Computed values

1. cubic RuAl (ruthenium aluminide) in Pm3̄m, step edge parallel to [001] between (110) terraces, stepped (430) surface, terraces 14.7 Å across, non-reconstructed one-layer step, edge termination of second-lowest PBEsol formation energy with chemical potentials halfway between their limits, most undercoordinated atom Ru (8 neighbors), depleted in Al by 0.5 atoms per repeat length relative to bulk and terraces: RPBE on rescaled PBEsol geometries (remark: such dipoles came out smaller than the few measured ones) step-edge dipole p_step per unit cell along the step (positive if the work function drops) 0.167 D
2. cubic TiN (titanium nitride) in Fm3̄m, close-packed A-type step (square microfacet) on the N-terminated (111) surface, vicinal (335), terrace width = 9.5 Å, step height = 1 layer, unreconstructed, minimum-energy edge termination (PBEsol, midpoint μ), CN_min = 3 (N), N deficit vs bulk + terraces = 0.33 atoms/period: r2SCAN+rVV10 on rescaled PBEsol geometries (remark: such dipoles came out smaller than the few measured ones) step-edge dipole p_step per unit cell along the step (positive if the work function drops) 1.133 D
3. CoSi2, A step (close-packed, with a square microfacet) on the (111) surface, fluorite structure, unreconstructed, terrace ending in a whole Si-Co-Si layer, one layer high, from the vicinal (335) surface with terraces 11.9 Å wide, lowest-energy edge termination in PBEsol at midway chemical potentials, whose least coordinated atom is Si with 5 neighbours, with 1 more Si atom per period than the crystal and its terraces would have: r2SCAN+rVV10 on rescaled PBEsol geometries (remark: such dipoles came out smaller than the few measured ones) step-edge dipole p_step per unit cell along the step (positive if the work function drops) 0.310 D
4. NiSi2, B step (close-packed, with a triangular microfacet) on the (111) surface, fluorite structure, unreconstructed, terrace ending in a whole Si-Ni-Si layer, one layer high, from the vicinal (110) surface with terraces 4.4 Å wide, second lowest-energy edge termination in PBEsol at midway chemical potentials, whose least coordinated atom is Ni with 4 neighbours, with 1 fewer Si atom per period than the crystal and its terraces would have: RPBE on rescaled PBEsol geometries (remark: rough, as it depends on the slab's thickness; such dipoles came out smaller than the few measured ones) step-edge dipole p_step per unit cell along the step (positive if the work function drops) 0.018 D